First-principles data

Task: estimate the DFT (r2SCAN) result for AgCuF6 (R-3).
Answer: vibrational contribution to the free energy at 50 K 52 meV atom⁻¹, vibrational contribution to the free energy at 100 K 50 meV atom⁻¹, vibrational contribution to the free energy at 200 K 39 meV atom⁻¹, vibrational contribution to the free energy at 298 K 19 meV atom⁻¹, vibrational contribution to the free energy at 600 K -82 meV atom⁻¹ and vibrational contribution to the free energy at 1000 K -272 meV atom⁻¹